{"compound": "amorphous InGaZnO4 of low density (5.24 g/cm³)", "system": "In atom (neighbours O at 2.11, 2.11, 2.12, 2.24 and 2.39 Å; nearest metal Ga at 2.87 Å; 4.89 Å from the defect) at an O vacancy holding one H (charge 0; as H on metal; the missing O was bonded to 1 In, 1 Ga and 1 Zn; nearest metals In at 1.5 Å, Ga at 1.8 Å, Zn at 2.2 Å, Zn at 3.4 Å and Zn at 3.5 Å)", "method": "LAK on r2SCAN geometries", "remark": "a learned potential made the glass; this form is never the stable one in HSE06", "s-orbital spin population in the atom's PAW sphere [electrons]": 0.006, "p-projected spin density integrated over the atomic PAW sphere [electrons]": 0.003, "d contribution to the atomic spin moment inside the PAW sphere [electrons]": 0.000}
{"compound": "amorphous-phase Ga2O3", "system": "Ga atom (neighbours O at 1.82, 1.83, 1.87 and 1.88 Å; nearest metal Ga at 2.99 Å; 4.13 Å from the defect) at an O vacancy with one H 3.0 Å away (charge 0; as H on metal; the missing O was bonded to 3 Ga; the metals nearest to the vacant site are Ga at 1.2 Å, Ga at 1.8 Å, Ga at 2.5 Å, Ga at 3.1 Å and Ga at 3.2 Å)", "method": "HSE06 on r2SCAN geometries", "remark": "a learned potential made the glass; this form is never the stable one in HSE06", "s-orbital spin population in the atom's PAW sphere [electrons]": 0.002, "p-projected spin density integrated over the atomic PAW sphere [electrons]": 0.002, "d contribution to the atomic spin moment inside the PAW sphere [electrons]": 0.001}